Computed values

adsorbed gold cluster of 4 atoms on clean TiN(100), unreacted with the surface by RPBE (remark: the same calculation in r2SCAN+rVV10 missed its lab check; a larger cell may hold a lower, longer shape) -> energy of the heaped or upright form less the flat-lying form 1.27 eV